First-principles data

C12H24MnN6O2S4 (space group P21/c), under 4 GPa by rVV10 (remark: doubtful: the cell isn't fully relaxed) -> magnetic moment 0.10 μB per atom
YMn2C2 (space group I4/mmm), spins ferromagnetic by TASK -> magnetic moment 0.53 μB per atom